Q: What does HSE06 give for La in place of Si at the interface of SiO2 on Si(110), abrupt model (1.59×10¹⁴ per cm²) (remark: includes band bending; an idealized interface; this method failed its lab check)?
A: The dopant-induced potential step at the SiO$_2$/Si interface (positive when SiO$_2$ bands rise relative to Si) is -0.70 eV.

Q: What does r²SCAN give for substitutional In at the SiO$_2$/Si(001) interface, Si site, dimer model (0.42×10¹⁴ per cm²) (remark: a nearly equal site gives another shift; includes band bending; an idealized interface; this method failed its lab check)?
A: The dopant-induced potential step at the SiO$_2$/Si interface (positive when SiO$_2$ bands rise relative to Si) is 0.21 eV.

Q: What does HSE06 give for the GeO$_2$/Ge(111) heterojunction with Al replacing an interfacial Ge atom (1.79×10¹⁴ per cm²) (remark: a nearly equal site gives another shift; includes band bending; an idealized interface; this method failed its lab check)?
A: The dopant-induced potential step at the GeO$_2$/Ge interface (positive when GeO$_2$ bands rise relative to Ge) is 1.53 eV.

Task: estimate the HSE06 result for As in place of Si at the interface of SiO2 on Si(111), abrupt model (1.95×10¹⁴ per cm²) (remark: includes band bending; an idealized interface; this method failed its lab check).
Answer: dopant-induced potential step at the SiO$_2$/Si interface (positive when SiO$_2$ bands rise relative to Si) -0.79 eV